Calculated properties

compound	space group	system	method	result
rock-salt AgBr	Fm-3m	(001) surface, 5.8 Å film	GGA-PBE	mean nearest-neighbour distance 2.809 Å; slab thickness between the outermost nuclei 3.206 Å; shortest nearest-neighbor distance 2.809 Å
Hf3Zr2N5	Immm	(010) surface, 9.0 Å film	r²SCAN	mean nearest-neighbour distance 2.181 Å; slab thickness between the outermost nuclei 6.952 Å; shortest nearest-neighbor distance 2.088 Å
Rb1 Sn3	P63/mmc, hexagonal	(0001) facet, 10.7 Å slab	GGA-PBEsol	mean nearest-neighbour distance 3.209 Å; slab thickness between the outermost nuclei 9.198 Å; shortest nearest-neighbor distance 2.985 Å
germanium(II) sulfide	R3m, rhombohedral	sheet, 2L	rev-vdW-DF2	mean nearest-neighbour distance 2.424 Å; out-of-plane distance between the outermost atoms 6.004 Å; average layer spacing d_avg 4.644 Å
rock-salt sodium bromide	-	(110) facet, 8.4 Å slab	GGA-PBEsol	mean nearest-neighbour distance 2.860 Å; slab thickness between the outermost nuclei 6.423 Å; shortest nearest-neighbor distance 2.842 Å
half-Heusler LuPtBi	F-43m	(110) surface, 4.6 Å film	LDA	mean nearest-neighbour distance 2.663 Å; slab thickness between the outermost nuclei 2.775 Å; shortest nearest-neighbor distance 2.585 Å
indium(III) antimonide	-	(110) film, thickness ≈ 9 Å, P substituted for the outermost Sb	GGA-PBE	mean nearest-neighbour distance 2.675 Å; out-of-plane distance between the outermost atoms 6.839 Å; substituent–host NN distance in the slab 2.579 Å
Nb	Im-3m	(001) surface, 21.5 Å film	GGA-PBE	mean nearest-neighbour distance 2.821 Å; slab thickness between the outermost nuclei 19.46 Å; shortest nearest-neighbor distance 2.750 Å